Calculated properties

trigonal LaPtSn in No. 157, aluminum on the tin site, 1 of 9 replaced
functional: HSE06 hybrid DFT
density of states within about 0.4 eV of the Fermi level: 0.223 states/eV per atom

orthorhombic TeSe in No. 19
functional: MVS
remark: doubtful
density of states within about 0.4 eV of the Fermi level: 0.353 states/eV per atom

zeta′-Au5Sn, iridium on the gold site (next to 10 Au and 2 Sn), 1 of 20 replaced
functional: GGA-PBEsol
remark: doubtful
density of states within about 0.4 eV of the Fermi level: 0.357 states/eV per atom

triclinic Sr3Zn8Ga3 in No. 2
functional: MVS
density of states within about 0.4 eV of the Fermi level: 0.366 states/eV per atom

trigonal YAlSi2 in No. 164, neutral silicon-site vacancy (4-fold site), supercell size: 32 atoms
functional: GGA-PBEsol
density of states within about 0.4 eV of the Fermi level: 0.337 states/eV per atom

A15 Mo3Ge in No. 223, copper on the germanium site, 1 of 8 replaced
functional: GGA-PBEsol
density of states within about 0.4 eV of the Fermi level: 0.487 states/eV per atom

rhombohedral Mo2Co2Ni3Si8 in No. 160, arsenic on the silicon site (site 6 of 8), 1 of 24 replaced
functional: r2SCAN meta-GGA
density of states within about 0.4 eV of the Fermi level: 0.440 states/eV per atom

orthorhombic Co3RhCu4Al8 in No. 44
functional: TM
density of states within about 0.4 eV of the Fermi level: 0.155 states/eV per atom

monoclinic Hf3CuZn8 in No. 8
functional: GGA-PBEsol
density of states within about 0.4 eV of the Fermi level: 0.605 states/eV per atom

Pt9Pd2Zn in P4/mmm
functional: r2SCAN meta-GGA
density of states within about 0.4 eV of the Fermi level: 1.146 states/eV per atom

Ca2Pt3AlGe4 in P-4m2, neutral Ca interstitial, 30-atom cell
functional: HSE06 hybrid DFT
density of states within about 0.4 eV of the Fermi level: 0.283 states/eV per atom

hexagonal Ru2B3 in No. 194, chromium on the ruthenium site, 1 of 16 replaced
functional: HSE06 hybrid DFT
density of states within about 0.4 eV of the Fermi level: 0.171 states/eV per atom

CsCl-type PdIn
functional: HSE06 hybrid DFT
density of states within about 0.4 eV of the Fermi level: 0.291 states/eV per atom

C54 TiSi2 in Fddd, Ge substituting for Si, 1 in 24
functional: r²SCAN+D3(BJ)
density of states within about 0.4 eV of the Fermi level: 0.348 states/eV per atom

zeta-Fe2N-type ditungsten carbide, molybdenum on the tungsten site, 1 of 16 replaced
functional: HSE06 hybrid DFT
density of states within about 0.4 eV of the Fermi level: 0.384 states/eV per atom

Ca3Ni7B2 in C2/m
functional: HSE06 hybrid DFT
density of states within about 0.4 eV of the Fermi level: 0.219 states/eV per atom

beta-Ti3Au in No. 223
functional: r²SCAN+rVV10
density of states within about 0.4 eV of the Fermi level: 0.982 states/eV per atom

trigonal Sc3RhIn3Sn2 in No. 157, neutral tin-site vacancy, supercell size: 27 atoms
functional: r²SCAN+rVV10
density of states within about 0.4 eV of the Fermi level: 0.450 states/eV per atom

cubic Mn3Ge in No. 221, platinum on the germanium site, 1 of 8 replaced
functional: GGA-PBEsol
density of states within about 0.4 eV of the Fermi level: 1.172 states/eV per atom
spin polarisation near the Fermi level: 37.37 %
net spin moment of the cell: 36.97 μB
largest spin moment on one atom: 1.758 μB

rhombohedral Cu4Al3 in No. 148, neutral hydrogen interstitial, supercell size: 28 atoms
functional: r2SCAN meta-GGA
density of states within about 0.4 eV of the Fermi level: 0.199 states/eV per atom

tetragonal AgAu2InSb2 in No. 115, lead on the silver site, 1 of 4 replaced
functional: GAM
density of states within about 0.4 eV of the Fermi level: 0.373 states/eV per atom

monoclinic Sn5Ge7 in No. 3, indium on the germanium site (site 4 of 4), 1 of 14 replaced
functional: r2SCAN meta-GGA
density of states within about 0.4 eV of the Fermi level: 0.139 states/eV per atom

hexagonal W2Cr2CN3 in No. 187
functional: HSEsol
density of states within about 0.4 eV of the Fermi level: 0.426 states/eV per atom

cubic AuCu7 in No. 225, neutral copper-on-gold antisite, supercell size: 32 atoms
functional: GGA-PBEsol
density of states within about 0.4 eV of the Fermi level: 0.322 states/eV per atom